First-principles data

[LDA] trigonal HfSiC2 (P3m1, no. 156), uniaxially strained by +3% along [1-100]: hole effective mass (harmonic mean over directions) = 0.928 m₀, strain energy per atom = 7.133 meV/atom, uniaxial stress (tension positive) = 5.965 GPa